DFT results

Cu2InAlO4 in P-3m1 by PBEsol => m_e* 0.54 m0